Computed values

Crystal & System & Method & Remark & Smallest bonded Ti–O distance [angstrom] & max. Ti-O bond distance [angstrom] & Ti(adsorbate)-O(surface) bond distance [angstrom] & z − z(top heavy atom of the adsorbate-free surface) [angstrom] \\
\hline
OH-terminated α-cristobalite SiO$_{2}$(101) bearing 4.9 single Si–OH groups per square nanometer & Ti atom (in C9H21O3Ti; bonded to 3 O, and to O of the surface) of the adsorbed product of the step O-SiMe3* + Ti(OiPr)4 → O-Ti(OiPr)3* + SiMe3(OiPr) (earlier: SiMe3(NMe2) binds at O-H and loses NMe2 as HNMe2), coverage 0.61 per nm² & r2SCAN+rVV10 & the product may have lower forms & 1.78 & 1.83 & 1.82 & 1.4 \\